DFT results

PBEsol run on Ga2O3, (100) film, about 12 Å thick finished: electron affinity = 4.88 eV
MACE-MPA-0 (machine-learned potential) run on Lu2O7ScTa in Ama2 finished: bulk modulus = 149 GPa
PBE+D3 run on Mg3H2Cl4 in I4/mmm, (100) surface, 14.6 Å film (remark: doubtful: it includes the strain energy of another functional's geometry) finished: surface energy = 0.31 J/m²
PBEsol+U run on AlCu2O4Sc in P2/m finished: calculated widest gap near the Fermi level = 2.325 eV, calculated gap between filled and empty levels = 2.325 eV